Formula, Symmetry, Method, Remark, Result
BaAlSi, P-6m2, DFT (LDA), doubtful: it includes the strain energy of another functional's geometry, formation energy -0.42 eV/atom
Ti4CN3, #65, DFT-PBEsol, -, electronic density of states near the Fermi level (within about 0.4 eV) 0.362 states/eV per atom